{"compound": "a 3-layer stack of BN in Ab Ca Ab stacking", "system": "sites lettered from the bottom, anions in capitals", "method": "DFT (LDA)", "remark": "not checked against measurements", "lattice constant set equal to that of the freestanding monolayer [Å]": 2.489, "dipole potential step (upper vacuum relative to lower vacuum) [mV]": 0.0, "out-of-plane polarization P_2D (positive upward) [pC/m]": 0.000}
{"compound": "5-layer stack of MoS2 in AbA CaC AbA BaB AcA stacking", "system": "sites lettered from the bottom, anions in capitals", "method": "DFT (LDA)", "remark": "not checked against measurements", "lattice constant set equal to that of the freestanding monolayer [Å]": 3.120, "dipole potential step (upper vacuum relative to lower vacuum) [mV]": -82.8, "out-of-plane polarization P_2D (positive upward) [pC/m]": -0.733}
{"compound": "an antiparallel bilayer of PtSe2 on GaSe sliding from AbbA BaC to AbbA CbA stacking", "system": "sites lettered from the bottom, anions in capitals, strained to a common lattice", "method": "optB86b-vdW", "remark": "not checked against measurements", "a [Å]": 3.741, "change in the electrostatic potential jump, upper minus lower vacuum [mV]": -91.6, "2D ferroelectric polarization (half the magnitude of the out-of-plane dipole change per area on switching) [pC/m]": 0.405}
{"compound": "5-layer stack of InSe in AbbA CaaC AbbA CaaC AbbA stacking", "system": "sites lettered from the bottom, anions in capitals", "method": "DFT (LDA)", "remark": "not checked against measurements", "lattice constant set equal to that of the freestanding monolayer [Å]": 3.951, "dipole potential step (upper vacuum relative to lower vacuum) [mV]": 0.0, "out-of-plane polarization P_2D (positive upward) [pC/m]": 0.000}
{"compound": "stack of MoSe2, WSe2 and WSe2 (bottom to top) in AbA CaC BcB stacking", "system": "sites lettered from the bottom, anions in capitals, strained to a common lattice", "method": "optB86b-vdW", "remark": "not checked against measurements", "a [Å]": 3.295, "per-interface interlayer cohesive energy [meV/Å^2]": 24.80, "dipole potential step (upper vacuum relative to lower vacuum) [mV]": 142.2, "out-of-plane polarization P_2D (positive upward) [pC/m]": 1.259}
{"compound": "a 4-layer stack of MoSe2 in AbA BcB AbA BcB stacking", "system": "sites lettered from the bottom, anions in capitals", "method": "rev-vdW-DF2", "remark": "not checked against measurements", "lattice constant set equal to that of the freestanding monolayer [Å]": 3.294, "per-interface interlayer cohesive energy [meV/Å^2]": 22.60, "dipole potential step (upper vacuum relative to lower vacuum) [mV]": -54.9, "out-of-plane polarization P_2D (positive upward) [pC/m]": -0.486}
{"compound": "an antiparallel bilayer of PtSe2 sliding from AbC AcB to AbC BaC stacking", "system": "at +2% biaxial strain, sites lettered from the bottom, anions in capitals", "method": "DFT (LDA)", "remark": "not checked against measurements", "in-plane lattice constant held at that of the equally strained single layer [Å]": 3.752, "change in the electrostatic potential jump, upper minus lower vacuum [mV]": -209.7, "2D ferroelectric polarization (half the magnitude of the out-of-plane dipole change per area on switching) [pC/m]": 0.929, "energy barrier to lateral sliding of the layers [meV per unit cell]": 38.66, "barrier height per unit area along the sliding path [meV/Å^2]": 3.171, "maximum shear stress along the interlayer sliding path [MPa]": 740}
{"compound": "a 5-layer stack of WSe2 in AbA BcB CaC AcA BaB stacking", "system": "sites lettered from the bottom, anions in capitals", "method": "DFT (LDA)", "remark": "not checked against measurements", "lattice constant set equal to that of the freestanding monolayer [Å]": 3.252, "dipole potential step (upper vacuum relative to lower vacuum) [mV]": -65.6, "out-of-plane polarization P_2D (positive upward) [pC/m]": -0.581}
{"compound": "stack of α-In2Se3-type Ga2Se3 (fourfold side up), α-In2Se3-type Ga2Se3 (fourfold side up) and α-In2Se3-type Ga2Se3 (fourfold side down) (bottom to top) in AcBbA BaCcB CaAbC stacking", "system": "sites lettered from the bottom, anions in capitals", "method": "DFT (LDA)", "remark": "not checked against measurements", "lattice constant set equal to that of the freestanding monolayer [Å]": 3.736}
{"compound": "antiparallel bilayer HfSe2 sliding from AbC AcB to AbC BaC stacking", "system": "under a vertical pressure of 2 GPa, sites lettered from the bottom, anions in capitals", "method": "rev-vdW-DF2", "remark": "not checked against measurements", "lattice constant set equal to that of the freestanding monolayer [Å]": 3.734, "change in the electrostatic potential jump, upper minus lower vacuum [mV]": -196.4, "2D ferroelectric polarization (half the magnitude of the out-of-plane dipole change per area on switching) [pC/m]": 0.869, "monolayer 2D elastic constant C11 [N/m]": 72.4, "monolayer 2D elastic constant C12 [N/m]": 13.2}
{"compound": "a stack of α-In2Se3 (fourfold side down), α-In2Se3 (fourfold side down) and α-In2Se3 (fourfold side up) (bottom to top) in AbBcA BaAcB AcBbA stacking", "system": "sites lettered from the bottom, anions in capitals", "method": "optB86b-vdW", "remark": "not checked against measurements", "lattice constant set equal to that of the freestanding monolayer [Å]": 4.047}
{"compound": "5-layer stack of WS2 in AbA CaC AbA BaB AbA stacking", "system": "sites lettered from the bottom, anions in capitals", "method": "rev-vdW-DF2", "remark": "not checked against measurements", "lattice constant set equal to that of the freestanding monolayer [Å]": 3.170, "per-interface interlayer cohesive energy [meV/Å^2]": 22.71, "dipole potential step (upper vacuum relative to lower vacuum) [mV]": -0.1, "out-of-plane polarization P_2D (positive upward) [pC/m]": -0.001}